{"compound": "Gd3NbO7(111) deposited on Cs2PtC2(10-10)", "method": "r2SCAN+rVV10", "W_sep [J m-2]": 0.829, "shortest interatomic distance across the interface [angstrom]": 2.65, "interface dipole barrier [eV]": 1.58}
{"compound": "Im-3m Na(110) on I-4 Zr3Te(101)", "method": "r2SCAN+rVV10", "W_sep [J m-2]": 0.977, "shortest interatomic distance across the interface [angstrom]": 2.97, "V_CPD [eV]": -0.558}
{"compound": "TiN(100) deposited on AgAlTe2(110)", "method": "r2SCAN+rVV10", "remark": "this method failed a lab check: work of separation", "W_sep [J m-2]": 0.648}
{"compound": "BaHfN2(001) deposited on MgO(100)", "method": "r2SCAN+rVV10", "W_sep [J m-2]": 0.702, "shortest interatomic distance across the interface [angstrom]": 2.33, "interface dipole barrier [eV]": -1.84}
{"compound": "Ag3Sn(001) deposited on Mg(10-11)", "method": "r2SCAN+rVV10", "W_sep [J m-2]": 1.66, "shortest interatomic distance across the interface [angstrom]": 2.74, "V_CPD [eV]": 0.590}
{"compound": "ZnSe(110) deposited on AgInS2(110)", "method": "r2SCAN+rVV10", "W_sep [J m-2]": 1.10, "shortest interatomic distance across the interface [angstrom]": 2.29, "interface dipole barrier [eV]": -0.145}
{"compound": "CdZnTe2(100) [zincblende (110)] deposited on CaCN2(01-12)", "method": "r2SCAN+rVV10", "W_sep [J m-2]": 0.346, "shortest interatomic distance across the interface [angstrom]": 2.07, "interface dipole barrier [eV]": 0.939}
{"compound": "Ibam SiS2(100) on P63mc AlN(11-20)", "method": "r2SCAN+rVV10", "W_sep [J m-2]": 0.335, "shortest interatomic distance across the interface [angstrom]": 2.53, "interface dipole barrier [eV]": -0.875}
{"compound": "Bi2GeTe4(0001) deposited on TaON(100)", "method": "r2SCAN+rVV10", "W_sep [J m-2]": 0.296, "shortest interatomic distance across the interface [angstrom]": 3.03, "interface dipole barrier [eV]": -0.368}
{"compound": "Ru(0001) on a N-terminated tungsten carbide-structured TaN(0001) substrate", "method": "r2SCAN+rVV10", "W_sep [J m-2]": 3.74, "min(W_sep, 2γ_metal) [J m-2]": 3.74, "contact angle θ [degrees]": 81.1, "interfacial separation [angstrom]": 1.70}
{"compound": "Ir3Si(001) deposited on Cu(100), coincidence cell 2", "method": "r2SCAN+rVV10", "W_sep [J m-2]": 4.26, "shortest interatomic distance across the interface [angstrom]": 2.46, "V_CPD [eV]": 0.710}
{"compound": "Pa-3 SrN2O6(110) on F-43m ZnS(110), fit 2", "method": "r2SCAN+rVV10", "W_sep [J m-2]": 0.378, "shortest interatomic distance across the interface [angstrom]": 2.16, "interface dipole barrier [eV]": -0.536}
{"compound": "hexagonal MoTe2(0001) deposited on Ba3Nb2O8(0001)", "method": "r2SCAN+rVV10", "W_sep [J m-2]": 0.313, "shortest interatomic distance across the interface [angstrom]": 3.76, "interface dipole barrier [eV]": 0.635}
{"compound": "SrO2(001) deposited on BaSiO3(001)", "method": "r2SCAN+rVV10", "W_sep [J m-2]": 0.570, "shortest interatomic distance across the interface [angstrom]": 2.52, "interface dipole barrier [eV]": 0.570}
{"compound": "TiSi(210) deposited on Au(111), coincidence cell 3", "method": "r2SCAN+rVV10", "W_sep [J m-2]": 2.40, "shortest interatomic distance across the interface [angstrom]": 2.37, "V_CPD [eV]": -0.758}
{"compound": "MnAl(001) deposited on TaIr3(100)", "method": "r2SCAN+rVV10", "W_sep [J m-2]": 6.63, "shortest interatomic distance across the interface [angstrom]": 2.59, "V_CPD [eV]": -0.659}